Computed values

a-InGaZnO₄ (cooling rate 270 K/ps), O atom (bonded to 1 In and 2 Ga; 3.81 Å from the defect) at interstitial H (charge -1; as a hydroxyl; nearest metals Ga at 2.3 Å, Ga at 2.8 Å, In at 3.3 Å, In at 3.3 Å and In at 3.6 Å) | LAK on r2SCAN geometries (remark: such values missed their lab check; a learned potential made the glass; metals trap two of the electrons, and in HSE06 such forms are almost never as stable as charge +1) | ¹⁷O quadrupole coupling constant (C_Q) 5.04 MHz